Calculated properties

Ba<sub>6</sub>SiGeO<sub>2</sub> in P4/mmm; r2SCAN; E<sub>form</sub> -1.44 eV atom⁻¹